Simulation summary

Sn2PtS4Se2 (P-3m1) was studied in GW (G0W0 from PBE), where its calculated smallest direct gap equals 1.711 eV.